Calculated properties

formula	symmetry	method	second-order elastic constant C44 [GPa]	isotropic Poisson ratio (VRH)	empirically estimated Vickers hardness [GPa]	polycrystalline longitudinal sound velocity [km s⁻¹]	S-wave velocity of the polycrystalline material [km s⁻¹]	ΘD (elastic) [K]
Al₄B₃Sb₃As₄	No. 160	PET-MAD-S 1.6 (machine-learned potential)	42.17	0.237	7.150	5.517	3.237	386.4